Computed values

[ωB97X-D3(BJ)] gaseous SiHBrI, name: bromoiodosilyl radical: internuclear separation R(Si–H) = 1.485 angstrom, internuclear separation R(Si–Br) = 2.207 angstrom, internuclear separation R(Si–I) = 2.408 angstrom, Br–Si–H angle = 107 °, Br–Si–I angle = 111 °, H–Si–I angle = 109 °
[rev-vdW-DF2] pristine Mo(110), ordered monolayer of the carboxylic acid C7H6O2 (R-COOH → RCOO* + ½ H2, R = phenyl), 4.09 molecules per square nanometre, with 2 in the computational cell (remark: not checked against measurements; a carboxylate has bent over, and binds through its carbon too): energy of reaction per attached molecule starting from the unfunctionalised substrate and the gas (negative if downhill) = -2.58 eV, monolayer formation energy per unit area from the uncoated surface and the gas (negative if favourable) = -10.5 eV/nm²
[ωB97M-V/SMD//B3LYP-D4 with 12 explicit outer waters plus a DLPNO-CCSD(T) correction found without them] deprotonation of [VOF(OH)2] to [VO2F(OH)]⁻ and H⁺ in aqueous solution (remark: the same calculation in ωB97M-V/SMD missed its lab check; the method's mean absolute error on like measurements is 1.9 log units; a large T1 diagnostic; a species often fell apart among outer waters): acidity constant pK_a at 25 °C = -2.0
[r2SCAN+rVV10] Mg/Ti co-substituted wurtzite AlN with cation-site fractions of 16.7% Mg and 16.7% Ti, (0001) film, ε_xx = ε_yy = -1%, single SQS cell (Al32Mg8Ti8N48): Q_Bader(Al), mean = 2.50 e, Q_Bader(Mg), mean = 1.69 e, Q_Bader(Ti), mean = 2.03 e, Q_Bader(N), mean = -2.29 e
[r²SCAN] Ru (P6_3/mmc), (0001) cleavage with C occupying interstitial sites on the fracture plane, C areal density 3.95 nm⁻², i.e. 1 per 4 in-plane primitive cells, uncharged cell, interlayer spacing 2.13 Å at the cut (remark: not checked against measurements): change in relaxed work of separation per C atom (bulk-to-surface segregation energy, negative if embrittling) = -1.71 eV, relative change in relaxed cleavage energy compared with the pristine crystal = -18.9 %, relaxed work of separation W_sep (both surfaces combined) = 4.65 J/m²
[ωB97M-V//ωB97X-D3(BJ)] electron-impact ion-pair formation from gas-phase AlH(SiH3) yielding AlH⁺ and SiH3⁻ (remark: not checked against measurements): 0 K thermochemical threshold energy = 8.15 eV
[r2SCAN+rVV10] a shorted capacitor of tetragonal (P42/nmc) ZrO2 (100) between Ti-ended TiN(111) electrodes, 8 cation planes thick, clamped to the polar phase's lattice, pseudocubic indices, fourfold axis in the plane along the polar phase's long axis, rock-salt TiN strained to fit the film, abrupt single-domain model (remark: the same calculation in HSE06 missed its lab check; a band edge is near the Fermi level in r2SCAN+rVV10, so carriers may spill into the film): average electron Schottky barrier of the top and bottom interfaces = 0.29 eV, (Φ_p,top + Φ_p,bottom)/2 = 4.35 eV
[transition-state theory on rev-vdW-DF2//r2SCAN+rVV10] otherwise Cl-covered Si(001)-2×1, reaction Si(SiH3)4(g) → Si(SiH3)3* + SiH3* (dissociative adsorption) at the two atoms of one dimer (bare Si and bare Si), 2.36 nm² cell (remark: r2SCAN+rVV10 missed its lab check on barriers): lg(k/s⁻¹) for passage over the barrier from the adsorbed state at 400 °C = 5.2, lg(k/s⁻¹) for passage over the barrier from the adsorbed state at 600 °C = 7.0, lg(k/s⁻¹) for passage over the barrier from the adsorbed state at 800 °C = 8.2, lg(k/s⁻¹) for passage over the barrier from the adsorbed state at 1000 °C = 9.0
[RPBE//rev-vdW-DF2] CH3CH(CH2)CH3 adlayer on the Al-terminated RuAl (100) facet, simulation cell of 1.07 nm² in the surface plane (remark: not checked against measurements; at best metastable in rev-vdW-DF2; a forced packing, past saturation): average formation energy per adsorbed species at 7.4 per square nanometre, relative to CH4 and H2 in the gas phase = 5.91 eV
[optB88-vdW//r2SCAN+rVV10] amorphous Si2N2O substrate exposing 1.7 NH2, 3.4 OH and 3.4 NH sites per square nanometer, reaction O-H* + HfCl4 → O-HfCl3* + HCl, lateral cell area: 1.18 nm² (remark: not checked against measurements; its edge-sharing tetrahedra may be unusually reactive; one patch of a glass that a learned potential made; the adsorbed by-product has given its proton to another atom; the slab has a lower form): reaction energy to the adsorbed products, relative to the separated reactants = -1.16 eV, gaseous product desorption energy = 0.71 eV
[RPBE] face-centered cubic Pt, Y at a substitutional site (Y_Pt) (remark: the same calculation in PBEsol missed its lab check): Ω_rel = 8.1 Å³, rate of change of formation energy with (111) in-plane biaxial tensile strain = -87 meV/%, strain derivative of the defect formation energy under uniaxial tension along [100] = -20 meV/%
[r2SCAN-D4//ωB97X-D3(BJ)] electron-impact fragmentation of CF3CF2CH3 gas into the cation CH3CF2CF2⁺ and the atomic anion F⁻, parent molecule: 1,1,1,2,2-pentafluoropropane (remark: not checked against measurements): 0 K thermochemical threshold energy = 10.55 eV
[r²SCAN] non-crystalline InGaZnO4 formed by cooling at 270 kelvin per picosecond, O atom (bonded to 2 In and 2 Ga; 3.42 Å from the defect) at an O vacancy (charge +2; the missing O was bonded to 1 In, 1 Ga and 2 Zn; nearest metals In at 2.4 Å, Zn at 2.4 Å, Ga at 2.6 Å, Zn at 3.0 Å and Zn at 3.2 Å) (remark: not checked against measurements; a learned potential made the glass; without the cell's charged background, about 0.2 eV higher per unit of positive charge; with the core hole its sign may differ): initial-state chemical shift of the O 1s binding energy from its mean in the defect-free film = -0.18 eV, initial-state O 1s core-level shift (CLS) from the same atom's binding energy in the pristine structure = -0.11 eV
[HSE06 on r2SCAN+rVV10 geometries] freestanding (101)-oriented HfO2 thin film 5 cation layers thick, cut from the ferroelectric orthorhombic Pca2_1 phase, polar axis along c, clean surfaces (remark: not checked against measurements; it may have no barrier to the lower form; only metastable; the k-mesh can miss a band edge): χ (bulk CBM, P⁺ surface) = 0.81 eV, electron affinity of the P− face measured from the bulk E_C = 2.07 eV
[r²SCAN] GaAs (F-43m) with Zn on 3.12% of the Ga sites (6.9×10²⁰ cm⁻³), periodic array of neutral dopants, at the undoped r2SCAN lattice, no spin-orbit coupling (remark: not checked against measurements): free holes per dopant = 1
[ωB97M-V//r2SCAN+rVV10 with a CCSD(T) cluster correction] α-cristobalite SiO2(101) with 4.9 single silanols per nm², etch step (*O)3Si(CH3) + F(g) → (*O)3Si(CH2•) + HF(g) (F• taking H), 1.63 nm² cell (remark: not checked against measurements): ΔE_rxn (separated reactants → separated products) = -1.37 eV, reaction energy with products still adsorbed, relative to the separated reactants = -1.88 eV, energy change on desorption of the gaseous product = 0.51 eV
[ωB97M-V/SMD//B3LYP-D4] second intermediate (INT2) in Si-N bond cleavage by NH2O⁻(aq) in silicon nitride represented by the cluster Si(NH2)3-NH2, 3 further explicit waters, etchant at 1 mol/L, associative path; at this point: adduct: Wiberg bond order (WBO) of the silicon–nitrogen bond to the leaving group = 0.39, intrinsic atomic orbital (IAO) charge on the Si center = 1.71 e, IAO partial charge of the leaving nitrogen atom = -0.78 e, Wiberg index of the Si–O bond just formed = 0.54
[r2SCAN+rVV10//rev-vdW-DF2] SiOH* → OH* + Si* on W(110) (remark: the same calculation in rev-vdW-DF2 missed its lab check): activation energy (E_a) relative to the adsorbed reactant state = 0.96 eV
[ωB97M-V//ωB97X-D3(BJ)] dissociative electron ionisation of an isolated ZrOI2 molecule giving neutral ZrI2, O⁺ and 2 outgoing electrons (remark: not checked against measurements): 0 K thermochemical threshold energy = 21.36 eV
[r2SCAN-D4/SMD//B3LYP-D4 with no outer waters and a literature proton hydration energy] deprotonation of [PbCl2(H2O)] to [PbCl2(OH)]⁻ and H⁺ in aqueous solution (remark: the same calculation in ωB97M-V/SMD missed its lab check; the method's mean absolute error on like measurements is 4.0 log units): acidity constant pK_a at 25 °C = 9.2
[rev-vdW-DF2//r2SCAN+rVV10] non-crystalline Si3N4 with 4.3 surface NH2 and 4.3 surface NH per square nanometer, HfCl4 adsorbed on a full inhibitor layer of butanal (bound by butanal → C4H8O*; 0.9 per nm²), lateral cell area: 1.16 nm² (remark: not checked against measurements; one patch of a glass that a learned potential made; the slab has a lower form): adsorption energy of the intact molecule, negative when bound = -1.64 eV
[r2SCAN+rVV10] a shorted capacitor of polar (Pca21) Hf0.5Zr0.5O2 (001) between Mo(110) electrodes, 10 cation planes thick, ordered alloy, bcc Mo strained to fit the film, abrupt single-domain model, polarization counted from cubic fluorite, planes counted from the interface that the polarization points away from (remark: not checked against measurements): avg. cation Bader charge, cation plane no. 7 = 2.67 e, avg. cation Bader charge, cation plane no. 8 = 2.67 e, avg. cation Bader charge, cation plane no. 9 = 2.66 e, avg. cation Bader charge, cation plane no. 10 = 2.26 e
[RPBE//rev-vdW-DF2] the reaction SiCl2(CH3)2* → SiCl(CH3)2* + Cl* on Ir(111): transition-state energy referenced to the vapour-phase reactant = 1.31 eV
[HSE06 on r2SCAN+rVV10 geometries] periodic (100) heterostructure of rutile-structured TiO2 and GeO2, alternating layers 1 and 3 cation planes thick, mechanically free (remark: not checked against measurements): formation energy from 0.25 rutile TiO2 and 0.75 rutile GeO2 = 15.1 meV per formula unit
[B2GP-PLYP-D3(BJ)//ωB97X-D3(BJ)] the gas-phase dissociative ionization e⁻ + BMe(PH3) → BMe⁺ + PH3 + 2 e⁻ (remark: not checked against measurements; a ground state's spin is unsure): 0 K thermochemical threshold energy = 8.85 eV
[HSE06 on r2SCAN+rVV10 geometries] 2H-MoS2 (P63/mmc) with N on 6.25% of the S sites (2.3×10²¹ cm⁻³), bulk layered crystal, periodic array of neutral dopants, at the undoped r2SCAN+rVV10 lattice, no spin-orbit coupling (remark: not checked against measurements; its carriers are neither clearly free nor bound): doping-induced energy shift of the bottom level of the split CB edge manifold = 0.069 eV, CB-edge spectral weight in the lowest split level = 42 %, doping-induced shift of the second-lowest level of the split conduction band edge = 0.193 eV, spectral weight of the second-lowest sublevel of the split CBM = 22 %, doping-induced conduction band edge shift ΔE_c for the third split level from the bottom = 0.320 eV, spectral weight of the third-lowest level into which the conduction band edge splits = 20 %
[r2SCAN + T-matrix and Boltzmann transport] zinc-blende InAs (F-43m), Ge on In's site, charge +1, no free-carrier scattering, 1e20 defects/cm³ (remark: this method missed its lab check on dopants that give free carriers; the host's gap nearly or wholly closes in this functional): average phonon-defect relaxation rate 1/τ at 0.5 THz, mass mismatch only = 0.0085 ns⁻¹, average phonon-defect relaxation rate 1/τ at 1 THz, mass mismatch only = 0.21 ns⁻¹, average phonon-defect relaxation rate 1/τ at 1.5 THz, mass mismatch only = 3.4 ns⁻¹, average phonon-defect relaxation rate 1/τ at 2 THz, mass mismatch only = 9.7 ns⁻¹
[scalar-relativistic CCSD(T)] isolated system of one neutral calcium atom and one neutral germanium atom, pair energy minus the sum of the isolated-atom energies, lowest state found (remark: not checked against measurements): pair interaction energy at an interatomic distance of 0.5 Å = 1181.7 eV, pair interaction energy at an interatomic distance of 0.6 Å = 640.8 eV, pair interaction energy at an interatomic distance of 0.7 Å = 381.5 eV, pair interaction energy at an interatomic distance of 0.8 Å = 244.2 eV, pair interaction energy at an interatomic distance of 0.9 Å = 162.2 eV, pair interaction energy at an interatomic distance of 1 Å = 107.7 eV
[scalar-relativistic PBE0] isolated system of one neutral fluorine atom and one neutral strontium atom, pair energy minus the sum of the isolated-atom energies, lowest state found (remark: not checked against measurements): pair interaction energy at an interatomic distance of 0.15 Å = 11263.4 eV, pair interaction energy at an interatomic distance of 0.2 Å = 6605.4 eV, pair interaction energy at an interatomic distance of 0.25 Å = 4191.0 eV, pair interaction energy at an interatomic distance of 0.3 Å = 2754.6 eV, pair interaction energy at an interatomic distance of 0.35 Å = 1875.5 eV, pair interaction energy at an interatomic distance of 0.4 Å = 1321.3 eV
[RPBE//rev-vdW-DF2] SiIN(CH3)2 adsorbed on Si-terminated HfSi(210) (axes b < c < a) (remark: the same calculation in rev-vdW-DF2 missed its lab check; some starts fell apart, so it may be short-lived): ΔE_f (references: CH4(g), NH3(g), SiH4(g), HI(g), H2(g)) = 0.85 eV
[ωB97M-V/SMD//B3LYP-D4 with no outer waters] [Cu(C6H12NO4)(H2O)] in water, roughly tetrahedral, singlet, ligand bound by 1 alcohol OH, 1 amine N and 1 carboxyl O, protonated at alcohol O and coordinated alcohol O; ligand, in any protonation state: bicinate: orbital energy of the HOMO = -7.831 eV, LUMO energy level (E_LUMO, potentially a diffuse state) = 0.739 eV, solvation energy ΔE_solv in implicit solvent = -171.3 kJ mol⁻¹, electric dipole moment (μ) = 19.72 D
[r2SCAN+rVV10] rhodium (111) surface, bare before adsorption, with 16.1 × 10¹⁴ H atoms/cm² adsorbed, removal of one surface atom as Rh(g), lateral cell area of 0.75 nm² (remark: not checked against measurements; an upper bound; r2SCAN+rVV10's magnetism here may be an artefact): ΔE_rem (minimum over sites found, any ligands supplied by the surface) = 7.00 eV